First-principles data

CH3CH2I* → CH3CHI* + H* on Ru(0001) with 3.1 Me-amd per nm², 1.59 nm² cell, Me-amd: N,N'-dimethylacetamidinate; optB88-vdW//rev-vdW-DF2 (remark: the same calculation in rev-vdW-DF2 missed its lab check on clean surfaces' barriers; the barrier may be too high, as the path starts above the reactants' lowest state; further bonds break past the saddle); forward activation barrier from the adsorbed reactant 1.80 eV; reverse activation barrier from the separately adsorbed products 0.31 eV; transition-state energy relative to the gas-phase reactant 1.18 eV
reaction RhCp(CO)2* → RhCp(CO)* + CO* on Rh(211) precovered with 1.7 (Cp) per nm², periodic surface cell of 1.78 square nanometres; optB88-vdW//rev-vdW-DF2 (remark: the same calculation in rev-vdW-DF2 missed its lab check on clean surfaces' barriers; the layer rearranges into a higher form than its reference, and a lower one may exist; an adsorbate's ring lies on the surface, and has nearly left its metal; the search may have missed a lower arrangement of the layer); forward activation barrier from the adsorbed reactant 0.16 eV
RuF5(ads) → RuF4(ads) + F(ads) on Al-terminated RuAl(100), CH3CH(CH2)CH3-precovered at 2.8 nm⁻², periodic surface cell of 1.07 square nanometres; RPBE//rev-vdW-DF2 (remark: it may split as it lands); forward activation barrier from the adsorbed reactant 0.76 eV
H2O(ads) → OH(ads) + H(ads) on Ir(111) at a Cl precoverage of 7.8 nm⁻², periodic surface cell of 1.03 square nanometres; RPBE//rev-vdW-DF2 (remark: the layer rearranges into a higher form than its reference, and a lower one may exist; the search may have missed a lower arrangement of the layer); forward activation barrier from the adsorbed reactant 1.62 eV; reverse activation barrier from the separately adsorbed products 0.41 eV; transition-state energy relative to the gas-phase reactant 1.42 eV; ΔΔE_TS (covered − clean, each vs. gas phase) 0.63 eV
reaction Si2H6* → 2 SiH3* on Ni-terminated δ-Ni2Si(100) (axes b < a < c) precovered with 2.9 CH2CHCH2 per nm², periodic surface cell of 1.05 square nanometres; optB88-vdW//rev-vdW-DF2 (remark: the same calculation in rev-vdW-DF2 missed its lab check on clean surfaces' barriers; the layer rearranges into a higher form than its reference, and a lower one may exist; it may split as it lands; only an estimate, as no saddle converged); forward activation barrier from the adsorbed reactant 0.78 eV
reaction AlCpCl2* → AlCl2* + (Cp)* on Al-terminated D023-ZrAl3(110); optB88-vdW//rev-vdW-DF2 (remark: the same calculation in rev-vdW-DF2 missed its lab check); forward activation barrier from the adsorbed reactant 0.34 eV; transition-state energy relative to the gas-phase reactant -1.99 eV
the reaction MoHCp(CO)3* → MoHCp(CO)2* + CO* on Mo(110) precovered with 1.7 (Cp) per nm², 1.75 nm² cell; RPBE//rev-vdW-DF2 (remark: an adsorbed state may be short-lived; it may split as it lands; an earlier saddle may be higher); forward activation barrier from the adsorbed reactant 0.11 eV
reaction Co(tmeda)Cl2* → Co(CH3N(CH2)CH2CH2N(CH3)CH3)Cl2* + H* on Si-terminated CoSi2(111) precovered with 2.7 N(CH3)2 per nm², 1.49 nm² cell, tmeda: tetramethylethylenediamine; rev-vdW-DF2 (remark: this method missed its lab check on clean surfaces' barriers; a bond is so stretched that an adsorbate may be little more than its pieces; includes a transfer of charge that depends on the cell, and is probably overstated; further bonds break past the saddle); forward activation barrier from the adsorbed reactant 1.94 eV
reaction Al(N(CH3)2)(iPr-amd)* → Al(iPr-amd)* + N(CH3)2* on Al-terminated Ni2Al3(10-11), iPr-amd: N,N'-diisopropylacetamidinate; RPBE//rev-vdW-DF2; forward activation barrier from the adsorbed reactant 0.77 eV
SiH2Cl2(ads) → SiH2Cl(ads) + Cl(ads) on Si-terminated NbSi2(10-12), N(CH3)2-precovered at 3.9 nm⁻², periodic surface cell of 1.53 square nanometres; RPBE//rev-vdW-DF2 (remark: an adsorbed state may be short-lived; it may split as it lands; the barrier may be far too high, as the path may not begin at the reactant's lowest pose; the layer rearranges into a higher form than its reference, and a lower one may exist; getting through the layer probably has a higher barrier; the saddle is mainly another motion than the bond's breaking; further bonds break past the saddle; the reactant is unbound in this method, so this means little); forward activation barrier from the adsorbed reactant 1.26 eV
surface reaction SiHCH3(a) → CH3(a) + SiH(a) on (Sc,Si)-terminated ScSi(010) in the c < a < b axis convention; RPBE//rev-vdW-DF2; forward activation barrier from the adsorbed reactant 0.56 eV
elementary step CCHCC* → CHCC* + C* on the Al/Cu-terminated (101) surface of θ-CuAl2; rev-vdW-DF2 (remark: this method missed its lab check; the surface itself rearranges); forward activation barrier from the adsorbed reactant 1.02 eV
surface reaction SiHCl3* → SiHCl2* + Cl* on silicon-terminated tetragonal MoSi2(112) precovered with 4.0 PF3/nm², periodic surface cell of 1.24 square nanometres; RPBE//rev-vdW-DF2 (remark: an adsorbed state may be short-lived; the layer has a lower arrangement that the search missed; the search may have missed a lower arrangement of the layer; only an estimate, as no saddle converged; the reactant is unbound in this method, so this means little); forward activation barrier from the adsorbed reactant 1.20 eV
O atom transfer from adsorbed MoO2I to the Si-terminated Mo5Si3(110) surface, leaving MoOI*; rev-vdW-DF2 (remark: this method missed its lab check; the saddle has no imaginary mode on a rigid slab); forward activation barrier from the adsorbed reactant 0.48 eV
CH3N(CH2)CHCH(O)N(CH3)CH3(ads) → CH3N(CH)CHCH(O)N(CH3)CH3(ads) + H(ads) on the Co(0001) surface; rev-vdW-DF2 (remark: this method missed its lab check); forward activation barrier from the adsorbed reactant 0.39 eV
reaction Ti(N(CH3)2)3(Cp)* → Ti(CH3NCH2)(N(CH3)2)2(Cp)* + H* on Si-terminated C54-TiSi2(111) precovered with 8.8 Cl per nm², periodic surface cell of 1.82 square nanometres; r2SCAN+rVV10//rev-vdW-DF2 (remark: the same calculation in rev-vdW-DF2 missed its lab check on clean surfaces' barriers; the surface itself rearranges; the layer rearranges into a lower form than its reference; an adsorbed state may be short-lived; counts from the reactant's rearranged layer; may include a further rebuilding of the surface; only an estimate, as no saddle converged); forward activation barrier from the adsorbed reactant 0.26 eV